First-principles data

When Fe2Co2Al3Si (P4/mmm, No. 123) (P4/mmm ordering, 8% unlike pairs) is calculated with DFT (PBEsol), the magnetic moment per atom is 0.11 μB per atom.

When Sc2MnAgC (P4/mmm, No. 123) is calculated with r2SCAN meta-GGA, the formation energy is -0.46 eV atom⁻¹.

We ran PBEsol+DMFT on KCr2F7 (Cmmm, No. 65) (remark: not the ground state) and found that its maximum long-time d-shell magnetic moment in the paramagnetic phase is 2.933 Bohr magnetons and its largest instantaneous d-electron local moment is 3.012 Bohr magnetons.

When Mg4ZnHgAs4 (P3m1, No. 156) (-3% [0001] uniaxial strain) is calculated with TPSS, the median optical transition energy is 2.958 eV, the E_strain is 5.681 meV/atom and the stress along the uniaxial loading direction (positive for tension) is -2.571 GPa.

We ran r²SCAN+rVV10+SOC on Ir2Sn2SeS (Pc, No. 7) and found that its average electron effective mass is 1.72 m0.

When CsSnSbBr6 (P312, No. 149) is calculated with r2SCAN meta-GGA, the C33 is 9.43 GPa, the C44 is 4.88 GPa, the Poisson's ratio (Hill) is 0.405, the longitudinal wave speed c_L in a polycrystal is 1.932 km s⁻¹, the transverse elastic wave velocity in the polycrystal is 0.773 km s⁻¹ and the elastic Debye temperature θ_D is 74.06 K.

When Ga2ScB2N5 (R3m) (on the lattice of Ga2AlB2N5) is calculated with DFT (PBEsol), the median optical transition energy is 7.988 eV.

When RbNaCuP (P2_1/m, No. 11) is calculated with r2SCAN meta-GGA, the volume per atom is 25.8 Å3/atom.